compound; space group; functional; elastic constant C33 [GPa]; elastic constant C44 [GPa]; Poisson's ratio (Hill average)
Zr6TiBi2; P-62m; HSE; 111.4; 68.70; 0.297